First-principles data

At the r2SCAN+rVV10 level, the (10-1) Sb(N3)3 surface (P-1) shows an E_surf of 0.24 J/m2.

According to r2SCAN, the (010) BaSiN2 surface (Cmce) has an E_surf of 0.52 J/m2.